Compound & Space group & Theory & Result \\
\hline
GaNbO4 & C2/m & DFT-r2SCAN & bulk modulus B$_{0}$ 188 GPa \\
monoclinic CuMgF$_{5}$ & C2/c, monoclinic & DFT-r2SCAN & elastic stiffness constant C$_{46}$ 8.5 GPa \\